DFT results

Q: What does r2SCAN+rVV10 give for a neutral Si atom on As's site in clean GaAs(001)-c(4×4)β (1.28 nm² cell) (remark: this method missed its lab check)?
A: The segregation energy from the eighth atomic layer to the top atomic layer (negative if favourable) is -0.85 eV, the segregation energy from the eighth atomic layer to the second atomic layer (a fourfold site next to two anions) (negative if favourable) is -0.72 eV, the segregation energy from the eighth atomic layer to the second atomic layer (a threefold site next to one anion) (negative if favourable) is -0.31 eV, the segregation energy from layer 8 to layer 4, negative if favorable is -0.03 eV and the segregation energy from the eighth atomic layer to the sixth atomic layer (negative if favourable) is 0.03 eV.